Computed values

compound & symmetry & system & theory & energy quantum of the softest of the three localised bromine vibrations with the host held fixed [meV] & Br LVM energy (middle of 3 modes, fixed host) [meV] & highest vibrational mode energy ħω of Br (host atoms fixed) [meV] \\
\hline
tetragonal Al3Ru2 & I4/mmm & Br interstitial, lowest-energy site, Br coordinated by 2 Al and 4 Ru, host Al pushed off lattice sites & r2SCAN meta-GGA & 31 & 33 & 35 \\
orthorhombic dinickel silicide & Pnma & Br interstitial, another low-energy site, Br kicks out an Si and takes its site, Br next to 10 Ni and 1 Si, one Si moved onto an Ni site, host Ni displaced off lattice sites, 0.19 Å from the nearest ideal Si site & r2SCAN meta-GGA & 17 & 19 & 24 \\